Computed values

DFT (PBEsol) predicts that CaC2 (I4/mmm) (at a pressure of 5 GPa) has an electron effective mass of 0.40 m_e.